- Mg₂ZnCdTe₄ (space group Pm), ε_biax = +2.4% in the (001) plane: r2SCAN meta-GGA static permittivity 9
- CdThF₆ (space group Fm-3m): r2SCAN meta-GGA static permittivity 6
- SrGa₂O₄ (space group P2₁): DFT (PBEsol) static permittivity 10; vs measured: SrGa2O4 (phase not stated): static permittivity = 9.2 (ceramic, at microwave frequency, sintered at 1275 C)
- CsRb₂At₃ (space group P-3m1), ε_biax = +0.5% in the (0001) plane: DFT (PBEsol) static permittivity 6
- 8H-SiC, +3% [1-100] uniaxial strain: DFT (PBEsol) static permittivity 11; vs measured: unstrained SiC (phase not stated): static permittivity = 10.03
- NaC (space group P-62m): r2SCAN meta-GGA static permittivity 8
- CsScS2 (space group P63/mmc): DFT (PBEsol) static permittivity 15
- KY₂NbO₆ (space group R3): DFT (PBEsol) static permittivity 15
- Li₂MgBr₄ (space group Cmmm): r2SCAN+D3(BJ)-ATM static permittivity 9
- MgCdGe₂P₄ (space group I-4), using the MgCdSi₂P₄ cell parameters: r2SCAN meta-GGA static permittivity 11
- orthorhombic LaGaO₃ (space group Pnma), ε_biax = +1.5% in the (001) plane: r2SCAN meta-GGA static permittivity 28; vs measured: unstrained LaGaO3 (distorted perovskite, Pnma): static permittivity = 25
- BaYSe₂F (space group P4/mmm), ε_biax = -3% in the (001) plane: DFT (PBEsol) static permittivity 28
- Sr₂AuP (space group Fm-3m): SOGGA11 (remark: doubtful) static permittivity 44
- Fr2AgGaF6 (space group Fm-3m): r2SCAN meta-GGA static permittivity 8
- Cs2KAc3Te6 (space group C2/m): r2SCAN+D3(BJ) static permittivity 11
- InAl₃P₃As (space group Pmm2), at 4.5 GPa: DFT (PBEsol) static permittivity 11
- RbMgH₂F (space group P4/mmm): DFT-LDA static permittivity 8
- Mg2ZnCdS4 (space group I-4): LDA+U static permittivity 8
- BaPbWO₆ (space group P312): DFT (PBEsol) static permittivity 26
- CsAcTeSe (space group R3m): r2SCAN meta-GGA static permittivity 11
- PdTl2F6 (space group Fm-3m), -2.25% uniaxial strain along [110], other dimensions held: DFT (PBEsol) static permittivity 14
- BaMg₅P₄ (space group P-3m1), +0.75% [1-100] uniaxial strain: r2SCAN meta-GGA static permittivity 19
- KLiZn₃O₄ (space group Cm): DFT (PBEsol) static permittivity 11
- Sr₂SnF₈ (space group C2/m): DFT (PBEsol) static permittivity 7
- Cd₂Zn₃S₄Se (space group I-4m2): r2SCAN meta-GGA static permittivity 9
- BaRaCaTeO₆ (space group F-43m): r2SCAN+D3(BJ) static permittivity 16
- RbLi₂F₃ (space group Immm): DFT (PBEsol) static permittivity 9
- ZnAl2O4 spinel (space group Fd-3m), -2.25% uniaxial strain along [111], other dimensions held: r2SCAN meta-GGA static permittivity 8; vs measured: unstrained ZnAl2O4 (spinel, Fd-3m): static permittivity = 8.5 (ceramic, microwave frequency)
- BaInBO3F2 (space group P63/m): DFT (PBEsol) static permittivity 16
- LiK2AgO2 (space group I4/mmm): DFT (PBEsol) static permittivity 8
- ZnGaPO (space group Pca2₁): DFT (PBEsol) (remark: doubtful) static permittivity 14
- MgZrIrIn (space group F-43m), +3% strain along [110], no Poisson relaxation: r2SCAN meta-GGA static permittivity 39